Simulation summary

| formula | symmetry | functional | remark | highest-frequency Γ mode without LO–TO splitting [cm-1] |
|---|---|---|---|---|
| NbW3CN3 | Amm2 | MACE-MPA-0 (machine-learned potential) | without LO-TO splitting | 507 |